At the DFT-PBEsol level, diffusion of the interstitial O along the coincidence interface of Si-terminated CoSi2(111) with Si-terminated 3C-SiC(111) (matched at 9:13 surface cells, rotated by 13.9°, SiC strained by 1.5% and 1.5%) (remark: the same calculation in r2SCAN missed its lab check; an idealized interface; some host atoms leave their sites in the lowest form) shows a segregation energy of the defect from the CoSi2 lattice interior (negative = trapped at the boundary) of -1.84 eV.
At the RPBE level, diffusion of the interstitial H along the coincidence interface of Si-terminated CoSi2(111) with Ru(0001) (matched at 7:13 surface cells, rotated by 5.2°, Ru strained by 2% and 2%) (remark: the same calculation in r2SCAN missed its lab check; an idealized interface) shows a segregation energy of the defect from the CoSi2 lattice interior (negative = trapped at the boundary) of -0.74 eV.
According to RPBE, diffusion of the Si vacancy along the coincidence interface of Si-terminated CoSi2(111) with N-terminated WC-type TaN(0001) (matched at 7:12 surface cells, rotated by 10.9°, TaN strained by -2.2% and -2.2%) (remark: the same calculation in r2SCAN missed its lab check; an idealized interface; may depend on the cell's width; a lower structure may exist; the clean interface may be only metastable) has a segregation energy of the defect from the CoSi2 lattice interior (negative = trapped at the boundary) of -1.14 eV.
According to RPBE, diffusion of the pair of substitutional P and a vacancy on Si sites along the Σ5 (310)[001] symmetric tilt grain boundary in fluorite CoSi2 (remark: not checked against measurements) has a segregation energy of the defect from the CoSi2 lattice interior (negative = trapped at the boundary) of -1.60 eV.